{"formula": "HF* → F* + H* step on Si-terminated TaSi2(10-12) carrying a preadsorbed fluorine density of 19.6 per nm²", "case": "1.53 nm² cell", "xc": "RPBE//rev-vdW-DF2", "remark": "the surface itself rearranges; the layer rearranges into a lower form than its reference; the layer has a lower arrangement that the search missed; counts from the reactant's rearranged layer; the top may be too high, as its layer is in a higher form than the reactant's; may include a further rebuilding of the surface; a lower path, on which other bonds change too, may exist", "barrier height from the adsorbed reactant to the transition state [eV]": 2.32}
{"formula": "h-BN-like ZnO with 25% Cd substitution on the cation sublattice, layers constrained to be planar", "case": "clamped to the wurtzite phase's (0001) plane at 0% biaxial strain, one quasi-random Zn36Cd12O48 cell", "xc": "r2SCAN+rVV10", "remark": "not checked against measurements", "lattice parameter a [Å]": 3.319, "lattice parameter c [Å]": 4.780}
{"formula": "C_O point defect close to the interface of amorphous Al2O3 on amorphous InGa3Zn2O8", "case": "1.0 Å into the amorphous InGa3Zn2O8 from interface 1", "xc": "r²SCAN", "remark": "one site in one model; a metastable level in HSE06; the glass itself may hold the carrier; a nearby site is lower; a lower state of another sort isn't counted; includes a wider rearrangement of the stack; an unsure charge correction; the same calculation in HSE06 missed its lab check", "(+4/+3) charge transition level above the a-InGa3Zn2O8 VBM [eV]": 1.64}
{"formula": "F2 adsorption on clean P4_2/mnm TiO2(110)", "case": "coverage 0.87 per nm², intact", "xc": "RPBE-D3//r2SCAN+rVV10", "remark": "not checked against measurements; depends on the slab's thickness; at best metastable, as a reacted form is lower in r2SCAN+rVV10", "energy of adsorption, negative when adsorption is favorable [eV]": -0.13}
{"formula": "P63mc 4H-SiC with 1.56% substitution of C by Be (7.6×10²⁰ cm⁻³)", "case": "periodic array of neutral dopants, site beside 4 Si (quasi-cubic), at the undoped r2SCAN lattice, site symmetry 3m, no spin-orbit coupling", "xc": "r²SCAN", "remark": "not checked against measurements; another form is close in energy, and other methods may prefer it", "conduction-band shift ΔE_c relative to the undoped crystal, aligned at the host cores [eV]": 0.067, "conduction-band-edge spectral weight after doping [%]": 97, "Be character of the CBM [%]": 0.7, "minority-spin CBM minus majority-spin CBM [eV]": 0.028}
{"formula": "pristine copper (111) substrate", "case": "C atom (bonded to 4 C; one of 2 alike) of intact adsorbed 2,2,6,6-tetramethyl-3,5-heptanedione (enol), coverage 0.67 per nm²", "xc": "PBEsol ΔSCF on r2SCAN+rVV10 geometries", "remark": "not checked against measurements", "core-level C 1s binding-energy shift (relative to C bonded to 4 C in gaseous Hthd, a mean over 2 such atoms, after adding the adsorbate-free surface's work function) [eV]": -0.58}
{"formula": "the reactant complex of the gas-phase oxidative addition RhH(CO)3 + PH3 → RhH2(PH2)(CO)3", "case": "singlet", "xc": "PW6B95-D3(BJ)//ωB97X-D3(BJ)", "remark": "not checked against measurements", "relative enthalpy ΔH at 298 K (isolated reactants taken as zero) [kJ mol⁻¹]": -63.5}
{"formula": "amorphous Ga-Zn-O with Ga:Zn = 2:1", "case": "O atom (bonded to 3 Ga; 3.80 Å from the defect) at interstitial H (charge -1; as a hydroxyl; nearest metals Ga at 2.4 Å, Ga at 2.6 Å, Ga at 2.9 Å, Zn at 3.0 Å and Ga at 3.1 Å)", "xc": "HSE06 on r2SCAN geometries", "remark": "such values missed their lab check; a learned potential made the glass; metals trap two of the electrons", "¹⁷O QCC (C_Q) [MHz]": 6.06}
{"formula": "a single Mg adatom on Mo(211)", "xc": "PBEsol", "remark": "the same calculation in r2SCAN+rVV10 missed its lab check on metal adatoms", "adatom binding energy relative to the free atom (negative = bound) [eV]": -2.569}
{"formula": "W(110), with half a layer of O in threefold hollows (2×1)", "case": "C atom (in C2H6In; bonded to 3 H and In; one of 2 alike) of the adsorbed product of the step InMe3 → InMe2* + Me*, coverage 0.88 per nm²", "xc": "r2SCAN on r2SCAN+rVV10 geometries", "remark": "the product may have lower forms", "ground-state Bader charge of C [e]": -0.41, "final-state partial charge on C from Bader analysis, including the charge of the core hole [e]": -1.21, "Bader electrons gained by the adsorbate upon core-hole creation (overestimates the charge transfer)": 0.57, "range of initial-state C 1s core-level shifts among like atoms (max − min) [eV]": 0.08}
{"formula": "surface reaction CHCHCHCHCCHCH_ads → CHCHCCHCHCHC_ads + H_ads on NiSi(010) terminated by both Ni and Si atoms (axis convention b < a < c)", "xc": "optB88-vdW//rev-vdW-DF2", "remark": "the same calculation in rev-vdW-DF2 missed its lab check", "barrier height from the adsorbed reactant to the transition state [eV]": 1.08}
{"formula": "cubic Y2O3", "sg": "Ia-3", "case": "interstitial H next to interstitial O, charge -1, C1 symmetry, local vibrational mode: the 2nd highest of 5, a bend or wag of H across its bond to O", "xc": "PBEsol at r2SCAN's lattice", "mode frequency (harmonic) [cm^-1]": 1709}
{"formula": "NiCl2(ads) → NiCl(ads) + Cl(ads) over Cl-precovered (7.5 per nm²) Al/Ni-terminated NiAl(110)", "case": "0.94 nm² cell", "xc": "rev-vdW-DF2", "remark": "the saddle has no imaginary mode on a rigid slab; the layer rearranges into a higher form than its reference, and a lower one may exist", "Ni–Cl distance in the transition state, breaking bond [Å]": 3.31, "Bader charge on the adsorbate in the transition state (net) [e]": -1.53, "zero-point energy correction to the forward activation energy [eV]": -0.02}
{"formula": "β-Si3N4(0001) with 6.0 NH2 and 6.0 NH per nm²", "case": "etch step (*N)2(*NH)Si(CH3) + HF(g) + H2O(g) → (*N)2SiF(CH3)···*NH2 + H2O(g) (HF adding across the Si-N back bond (to *NH), with H2O as the proton's relay), 1.50 nm² cell", "xc": "r2SCAN+rVV10", "energy of the highest occupied state of the initial slab, referenced to vacuum [eV]": -4.31, "slab LUMO energy vs. vacuum before the reaction step [eV]": -0.57, "slab HOMO energy vs. vacuum after reaction, with any gas-phase product removed [eV]": -4.47, "slab LUMO energy vs. vacuum after reaction, with any gas-phase product removed [eV]": -0.73}
{"formula": "tantalum (Ta)", "sg": "#229", "case": "iron at an interstitial site", "xc": "r²SCAN", "remark": "not checked against measurements", "Fe defect formation energy (reference: elemental bulk Fe) [eV]": 3.10}
{"formula": "amorphous HfO2 with a surface OH density of 6.7 nm⁻²", "case": "band of the Mo-O stretch of O bonded to Mo (one mode per cell) at the reacting site after the step O-H* + MoO2Cl2 → O-MoO2Cl* + HCl, 1.2 nm² cell", "xc": "PBEsol", "remark": "not checked against measurements; one small patch, and a learned potential made the glass; the product may have lower forms; rough, from few k-points", "total in-plane IR intensity per cell (both components added) [km/mol]": 17}
{"formula": "GaN(0001) with co-adsorbed H on surrounding sites", "case": "reaction B(C2H5)3(g) + NH2* → NH(B(C2H5)2)* + C2H6(g) (exchange with a surface group; the two bonds swap partners) at a surface Ga atom, H on three top atoms in four, a neighbouring Ga bears H, 1.05 nm² cell", "xc": "rev-vdW-DF2//r2SCAN+rVV10", "remark": "not checked against measurements; the surface rearranged as it relaxed", "pre-reaction adsorption energy, negative when bound [eV]": -0.98, "reaction energy after desorption of the gaseous product, relative to the separated reactants [eV]": -0.90, "E(adsorbed products) − E(separated reactants), before desorption [eV]": -1.32, "desorption energy of the volatile product [eV]": 0.42}
{"formula": "hafnium nitride (HfN)", "sg": "#225", "case": "isolated 2.25 nm thick (100) slab, 10 atomic layers", "xc": "PBEsol on rescaled r2SCAN geometries", "remark": "this method missed its lab check on elements' work functions", "work function [eV]": 2.34}
{"formula": "ordered Hf0.5Zr0.5O2", "sg": "#65", "case": "copper replacing hafnium, in the growth that favours it most, with chemical potentials relative to the elements of -0.47 eV for Cu and -9.21 eV for Hf", "xc": "r2SCAN with HSE06 band edges", "remark": "the host itself is unstable; the chemical potentials are unsure; not checked against measurements", "formation energy at the VBM for charge state -1 [eV]": 4.17, "formation energy at the VBM for charge state -2 [eV]": 6.00, "formation energy at the VBM for charge state -3 [eV]": 9.49, "E_form (E_F at midgap) [eV]": 0.71}
{"formula": "wurtzite aluminum nitride", "sg": "#186", "case": "hafnium replacing aluminum adjacent to silicon replacing aluminum, charge -1, spin 1/2, about Cs symmetry, nucleus: N with 1 Si at 1.85 Å, 3 Al at 1.86 to 1.93 Å and 1 Hf at 2.93 Å, 2.93 Å from the atom with the most spin", "xc": "DD-PBE0 on HSE06 geometries", "isotropic part of the nitrogen-14 hyperfine tensor [MHz]": 2.87, "¹⁴N anisotropic hyperfine constant b (A∥ = a + 2b) [MHz]": 1.34, "C_Q(¹⁴N) [MHz]": 0.74, "integrated spin magnetization in the atom's Voronoi volume [electrons]": 0.042}
{"formula": "bare monoclinic ZrO2(-111)", "case": "surface Zr atom (bonded to 6 O, and to Cl of the adsorbate; 1.1 Å below the adsorbate-free surface's top heavy atom; one of 2 alike) beside intact adsorbed TaCl5, coverage 0.75 per nm²", "xc": "HSE06 ΔSCF on r2SCAN+rVV10 geometries", "remark": "its lab check passed, but had no case like this; less sure for a transition metal in a compound", "ΔBE(Zr 3d5/2) vs. the substrate peak [eV]": 0.10}
{"formula": "layered hexagonal Al0.75Sc0.25N with Hf donors on 6.25% of the cation sublattice and compensating metal-site vacancies on 2.08% of it, flat layers imposed", "case": "clamped to the wurtzite phase's (0001) plane at 0% biaxial strain, one quasi-random Al32Sc12Hf3N48 cell", "xc": "PBEsol", "remark": "not checked against measurements", "energy above the wurtzite film [meV per formula unit]": 155.8}
{"formula": "P diffusion along the coincidence interface of Mo(001) with TiN(001)", "case": "matched at 8:9 surface cells, rotated by 45°, TiN strained by -0.7% and -0.7%", "xc": "r²SCAN", "remark": "this method missed its lab check; an idealized interface", "E_a along [010], with any defect formation energy included [eV]": 3.14, "E_a along [-100], with any defect formation energy included [eV]": 3.14, "change in diffusion activation energy from bulk to boundary (direction of lowest activation energy) [eV]": -0.90, "activation energy in the easiest direction minus the bulk value, plus the segregation energy [eV]": -3.51}
{"formula": "dimerized Si(100) (2×1) with a monolayer of Cl, one on each dimer atom", "case": "O atom (in C4H12O4Ti; bonded to C and Ti, and to Si of the surface) of reacted Ti(OMe)4 (turned into C4H12ClO4Ti (with Cl from the slab, on Si)), coverage 0.85 per nm²", "xc": "r2SCAN ΔSCF on r2SCAN+rVV10 geometries", "remark": "its lab check passed, but had no case like this; other products may be lower", "O 1s binding energy (referenced to the vacuum level of the adsorbate-free surface, calibrated to one measured line) [eV]": 537.81}